Simulation summary

formula & space group & system & method & remark & highest single-atom vibrational wavenumber with all other atoms frozen [1/cm] & Einstein wavenumber along the intermediate principal axis (all other atoms fixed) [1/cm] & single-atom vibrational frequency in the softest direction with all other atoms frozen [1/cm] \\
\hline
GaAs & - & O-O pair (O_As–O_As), charge +2, C2v symmetry, atom: the other of the defect's two O, with 3 Ga as neighbours & r2SCAN & - & 409 & 381 & 266 \\
β-Ga2O3 & C2/m & N on O's site next to Zn on Ga's site, charge +3, at a 4-fold site of Ga and a 3-fold site of O, C1 but nearly Cs symmetry, atom: the defect's N, with 2 O as neighbours & r2SCAN & - & 837 & 641 & 371 \\
hexagonal La2O3 & - & Al-F pair (Al_La–F_O), charge +1, at a 6-fold site of O, Cs symmetry, atom: the defect's Al, with 4 O as neighbours & r2SCAN & - & 505 & 502 & 454 \\
cubic BAs & - & C-vacancy pair (C_As–V_B), charge -1, C3v symmetry, atom: the defect's C, with 3 B as neighbours & r2SCAN & the ground state's spin is unsure; another spin is lower in r2SCAN & 724 & 723 & 489 \\